DFT results

When neutral indium on the aluminum site (site 5 of 5) in In₂GaAl₅N₈ (space group P3m1, #156) (cell size N_atoms = 48) is calculated with GGA-PBE, the mean outward shift of the defect site's first shell of neighbours is 0.212 Å and the largest shift of a host atom is 0.218 Å. When a neutral platinum vacancy defect in Janus PtSSe (cell size N_atoms = 27) is calculated with PBE+D3(BJ), the mean outward shift of the defect site's first shell of neighbours is 0.131 Å and the largest shift of a host atom is 0.470 Å. When a neutral zinc vacancy defect (site 1 of 3) in Mg₃Zn₅O₈ (space group Amm2, #38) (cell size N_atoms = 32) is calculated with LDA, the mean outward shift of the defect site's first shell of neighbours is 0.172 Å and the largest shift of a host atom is 0.188 Å. We ran PBE+D3(BJ) on a neutral sulfur vacancy defect (next to 3 Nb) in NbMoS₄ (space group P-6m2, #187) (cell size N_atoms = 24) and found that its mean outward shift of the defect site's first shell of neighbours is 0.121 Å and its largest shift of a host atom is 0.271 Å. We ran PBE+D3(BJ) on a neutral sulfur vacancy defect (next to 3 Hf) in HfZrS₄ (space group P-3m1, #164) (cell size N_atoms = 24) and found that its mean outward shift of the defect site's first shell of neighbours is 0.062 Å and its largest shift of a host atom is 0.063 Å. We ran GGA-PBE on a neutral germanium vacancy defect (next to 3 Ge and 1 Si) in Ge₅Si (space group Cm, #8) (cell size N_atoms = 30) and found that its mean outward shift of the defect site's first shell of neighbours is -0.313 Å and its largest shift of a host atom is 0.418 Å. When a neutral niobium vacancy defect in Nb₂MoSi₆ (space group C222, #21) (cell size N_atoms = 36) is calculated with r²SCAN, the mean outward shift of the defect site's first shell of neighbours is -0.088 Å and the largest shift of a host atom is 0.168 Å. When a neutral sulfur vacancy defect (3-fold site) in Ge₃C₂S₂ (space group P3, #143) (cell size N_atoms = 28) is calculated with GGA-PBEsol, the mean outward shift of the defect site's first shell of neighbours is -0.452 Å.